DFT results

VHI (P63/mmc), at 4 GPa / DFT (LDA) / magnetic moment per atom: 1.00 Bohr magnetons per atom
NbOBrI, sheet / PBE0@PBE / computed direct band gap: 2.597 eV
Ti2MnOs (Fm-3m), at 1.5 GPa / DFT-PBEsol / N(E) within ~0.2 eV of E$_{F}$: 0.668 states/eV per atom / mean carrier speed at the Fermi energy: 4.249 10⁵ m/s / spin polarisation near the Fermi level: -26.87 % / highest spin magnetic moment among all atomic sites: 0.685 μ_B
Ni2AgCu (Fm-3m) / PET-OMat-S (machine-learned potential) / elastic constant C$_{11}$: 144.7 GPa / elastic constant C$_{12}$: 149.7 GPa / elastic constant C$_{44}$: 83.58 GPa
ZrPtS$_{2}$Se$_{2}$ (Pm, No. 6) / DFT-PBE (remark: doubtful: it includes the strain energy of another functional's geometry) / E$_{f}$: -0.87 eV atom⁻¹
Si$_{5}$GeP$_{8}$ (Pm, No. 6) / DFT-PBE / V/N: 20.7 Å3/atom
Fe6Co (C2/m), -1.5% uniaxial strain along [001], other dimensions held / MEAM (force field) / strain-induced change in total energy: 2.957 meV/atom / uniaxial tensile stress (negative in compression): -5.543 GPa
TiMo (Cmmm), +1% uniaxial strain along [010], other dimensions held / DFT-PBE / mean distance to the closest neighbouring atom: 2.674 Å / shortest Ti nearest-neighbour distance: 2.674 Å / d$_{max}$ from Ti to its first coordination shell: 3.192 Å
indium gallium aluminum antimonide (InGaAlSb$_{3}$) (Imm2, No. 44), -1% biaxial strain parallel to (100) / PET-OMat-S (machine-learned potential) / wavenumber of the lowest-lying optical phonon at the Brillouin zone centre (negative if imaginary): 43.10 1/cm
ZrTi$_{2}$N$_{2}$O (I4mm, No. 107) / RPBE / N(E) within ~0.2 eV of E$_{F}$: 0.528 states/eV per atom
tantalum niobium vanadium nitride (TaNb$_{3}$VN$_{5}$) (R3m, No. 160), P = 8 GPa / WC / N(E) within ~0.2 eV of E$_{F}$: 0.530 states/eV per atom
intermetallic LaScSn (I4/mmm, No. 139) / PET-OMAD-S (machine-learned potential) / E$_{f}$: -0.65 eV atom⁻¹
hexagonal sodium bismuthide (P6$_{3}$/mmc, No. 194) / DFT-PBE / E$_{f}$: -0.33 eV atom⁻¹ [expt.: formation enthalpy -0.494 eV/atom]
rock-salt tantalum nitride / DFT-PBE / ρ: 15.02 g cm⁻³ / mean distance to the closest neighbouring atom: 2.209 Å / unit-cell edge length a: 4.418 Å / mean distance d$_{avg}$ of the 6 nearest atoms from the Ta site: 2.209 Å [expt.: density 15.6 g/cm³ (δ, fcc), a = 4.336 Å (δ, NaCl type, 298 K)]
In$_{3}$AlNAs$_{3}$ (P3m1, No. 156) / GFN1-xTB (tight binding) (remark: without LO-TO splitting) / highest Γ-point phonon frequency: 551 1/cm
PbGe$_{5}$C$_{6}$ (P3m1, No. 156) / DFT-PBEsol / E$_{f}$: 0.63 eV atom⁻¹
vanadium iron antimonide (VFeSb) (F-43m, No. 216) / DFT-r2SCAN / Voigt–Reuss–Hill shear modulus: 68.65 GPa / VRH-averaged elastic modulus E: 182.1 GPa / elastic constant C$_{11}$: 312.7 GPa / elastic constant C$_{12}$: 105.8 GPa / elastic constant C$_{44}$: 51.87 GPa
In4PAsSb2 (Aem2) / SevenNet-0 (machine-learned potential) / V/N: 32.0 Å3/atom
magnesium zinc selenide (MgZnSe$_{2}$) (P3m1, No. 156), -1.6% biaxial strain parallel to (0001) / DFT-PBEsol / unit-cell edge length a: 4.016 Å / length of lattice vector c: 6.789 Å / ρ: 4.337 g cm⁻³ / mean distance to the closest neighbouring atom: 2.459 Å / shortest Mg nearest-neighbour distance: 2.512 Å / d$_{max}$ from Mg to its first coordination shell: 2.576 Å
Al$_{2}$AsSb (Cm, No. 8) / PET-OMAD-S (machine-learned potential) / ΔE relative to the Cm ordered structure (61% unlike pairs): 12.52 meV/atom
hcp Ir (P63/mmc) / DFT-PBEsol (remark: doubtful) / mean carrier speed at the Fermi energy: 5.161 10⁵ m/s
CdB$_{2}$HfO$_{6}$ (R-3, No. 148), +2.4% biaxial strain parallel to (0001) / HSE06@PBE / computed energy band gap: 5.46 eV
palladium nickel germanide (PdNiGe$_{2}$) (Pmn2$_{1}$, No. 31), -1% [001] uniaxial strain / DFT-PBE / unit-cell edge length a: 3.583 Å / length of lattice vector b: 5.632 Å / length of lattice vector c: 6.024 Å / ρ: 8.479 g cm⁻³ / mean distance to the closest neighbouring atom: 2.436 Å / shortest Ni nearest-neighbour distance: 2.444 Å
scandium indium nitride (ScInN$_{2}$) (Pm, No. 6), +3% [100] uniaxial strain / DFT-PBEsol / V/N: 12.1 Å3/atom